Computed values

Sr2MgO2ClBr (I4mm)
functional: PBEsol+D3
calculated lowest direct bandgap: 4.420 eV

NbPtGe (P63mc, hexagonal)
functional: HSE06 hybrid DFT
E_f: -0.59 eV atom⁻¹

CaAu2F8 (C2/m, monoclinic)
functional: BEEF-vdW
remark: doubtful
directional harmonic mean hole mass ⟨1/mh*⟩⁻¹: 6.172 m₀

GaAl2N3 (P4/nmm, tetragonal), under biaxial strain of -2.4% in the (110) plane
functional: PET-OMat-S+D3(BJ) (machine-learned potential)
average κL at room temperature: 25.78 W/m-K
phonon thermal conductivity κph in the plane normal to c at room temperature: 27.50 W/m-K
κL along the c axis at room temperature: 22.34 W/m-K
average κL at room temperature (isotopically pure): 25.95 W/m-K

Ag3NbS3Se (R3m)
functional: DFT (PBEsol)
remark: doubtful
conduction-band effective mass: 1.29 m₀

Sc3S4 (I4/mmm, tetragonal), under biaxial strain of -1.6% in the (100) plane
functional: PET-MAD-S 1.6 (machine-learned potential)
energy relative to the unstrained structure: 6.966 meV per atom
average in-plane normal stress (+ tensile, − compressive): -3.644 GPa

Mg3Hf4Zr2 (P-1, triclinic)
functional: HSE06 hybrid DFT
DOS within ~0.2 eV of EF: 0.395 states/eV per atom

Y4BNS2 (P2/m, monoclinic)
functional: DFT (PBEsol)
Debye temperature ΘD from the average sound velocity: 474.7 K

TaVTi4Ga2 (I4/mmm, tetragonal), under biaxial strain of +2% in the (001) plane
functional: DFT (PBEsol)
V/N: 15.6 A^3/atom

BaSrZnF6 (Imm2)
functional: r2SCAN meta-GGA
density: 4.889 g/cm³
average nearest-neighbor distance: 2.269 Å
lattice parameter along the a axis: 4.163 Å
lattice parameter b: 5.707 Å
unit-cell parameter c: 11.56 Å
mean distance d_avg of the 8 nearest atoms from the Zn site: 2.277 Å

Pb2BiNbO6 (C2/m, monoclinic)
functional: r2SCAN+rVV10
E_f: -1.87 eV atom⁻¹

TlClBr2 (P1, triclinic)
functional: HSE06+D3(BJ)
E_f: -0.78 eV atom⁻¹

Gd5YAg4Al2 (I4/mmm, tetragonal)
functional: SevenNet-0 (machine-learned potential)
transverse sound velocity vt of the polycrystalline aggregate: 1.431 km/s
Debye temperature ΘD from the average sound velocity: 165.1 K

bismuthinite (Bi2S3) (Pnma), -0.75% biaxial strain in the (100) plane
functional: GW (G0W0 from r2SCAN)
calculated band gap: 1.86 eV
measured: unstrained Bi2S3 (Pnma): band gap = 1.3 eV (direct)

IrPt3Rh4 (R-3m, rhombohedral)
functional: optB88-vdW
DOS within ~0.2 eV of EF: 1.639 states/eV per atom

GaBP2 (P-4m2, tetragonal)
functional: DFT (PBEsol)
remark: without LO-TO splitting
top zone-centre optical mode: 676 cm^-1

BeSnGe2P4 (I-4, tetragonal)
functional: HSE06 hybrid DFT
calculated band gap: 0.00 eV

VS2 (R3m), -3.6% uniaxial strain along [1-100]
functional: rVV10
calculated band gap: 0.00 eV

HfTa2 (P-62m)
functional: GAM
calculated band gap: 0.00 eV

ThCr2Si2-type SrCo2Si2 (I4/mmm, tetragonal), under biaxial strain of -0.5% in the (001) plane
functional: MACE-MPA-0 (machine-learned potential)
remark: without LO-TO splitting
top zone-centre optical mode: 328 cm^-1

SrAlZn2Ga (Imm2, orthorhombic)
functional: PET-OMAD-S (machine-learned potential)
min. optical phonon freq. at Γ (imag. as negative): 91.99 cm^-1

Co7Ga (Fm-3m, cubic)
functional: r2SCAN meta-GGA
E_f: -0.02 eV atom⁻¹

HgSnAsSb (R3m, rhombohedral)
functional: DFT (PBEsol)
E_f: 0.04 eV atom⁻¹

L12 NbRh3
functional: DFT-LDA
DOS within ~0.2 eV of EF: 0.549 states/eV per atom
average electron speed at the Fermi level: 5.395 10⁵ m/s

CsScSTe (R3m)
functional: WC
directional harmonic mean hole mass ⟨1/mh*⟩⁻¹: 0.325 m₀

ZrSeH2 (R3m, rhombohedral)
functional: MACE-MPA-0 (machine-learned potential)
E_f: -0.81 eV atom⁻¹

InSb (Cmcm, orthorhombic)
functional: HSE06 hybrid DFT
DOS within ~0.4 eV of EF: 0.299 states/eV per atom

ordered PbSnSe0.5Te1.5 (R3m, rhombohedral), under biaxial strain of +0.5% in the (0001) plane
functional: MACE-MPA-0 (machine-learned potential)
V/N: 33.0 A^3/atom

CsInCl2 (R-3m, rhombohedral), at the lattice parameters of CsInBr2
functional: DFT (PBEsol)
min. optical phonon freq. at Γ (imag. as negative): -30.09 cm^-1
mean electronic dielectric constant ε∞: 3.189
n∞ (orientational average): 1.786
optical anisotropy Δn (ne − no): -0.065

Mg2InHf3Ir6 (Immm, orthorhombic)
functional: r2SCAN meta-GGA
density: 15.70 g/cm³
average nearest-neighbor distance: 2.749 Å
lattice parameter along the a axis: 4.417 Å
lattice parameter b: 6.691 Å
unit-cell parameter c: 13.26 Å
mean interatomic distance between magnesium and its 8 nearest neighbouring atoms: 2.756 Å

Mg10GdY (C2/m, monoclinic)
functional: DFT (PBEsol)
E_f: -0.04 eV atom⁻¹

SrPd2In (R-3m, rhombohedral)
functional: DFT (PBEsol)
calculated band gap: 0.00 eV